Calculated properties

DFT-HSE06 predicts that Hf1 In2 Mg1 O6 in R3 ([11-20] axis strained uniaxially by -1.5%) has an average volume per atom of 12.0 A^3/atom.

r²SCAN+rVV10 gives Au1 Mg1 Pt1 Sc1 in F-43m an average volume per atom of 17.3 A^3/atom.